First-principles data

formula	symmetry	system	theory	result
PtIrF₈	C2	-	r2SCAN	mass per unit volume 7.03 g/cm³; decomposition energy (negative if stable) 0 meV atom⁻¹; energy of cohesion 3.49 eV/atom
LiPt₄Ga₂	P4₂/mnm	-	r2SCAN	mass per unit volume 13.16 g/cm³; energy of cohesion 4.85 eV/atom; N(E_F) 0.26 per eV per atom
cadmium pyroborate (Cd₂B₂O₅)	P-1	-	r2SCAN+rVV10	mass per unit volume 5.22 g/cm³; decomposition energy (negative if stable) 7 meV atom⁻¹; energy of cohesion 5.37 eV/atom
CaPa₂As₄	Cc	spin-paired calculation	r2SCAN	mass per unit volume 8.26 g/cm³; energy of cohesion 4.98 eV/atom